Simulation summary

[HISS] (100)-oriented Ba2Mg6In surface (C2/m), film 21.2 angstroms in thickness: theoretical bandgap = 0.00 eV
[HSE06] HfZrPt2AlBi (I-4): theoretical bandgap = 1.23 eV
[HSE06] Sr4Cu2Al3 (C2/m): theoretical bandgap = 0.00 eV
[HISS] CrPS3Te (C2/m), atomically thin sheet, number of layers: 1: theoretical bandgap = 2.17 eV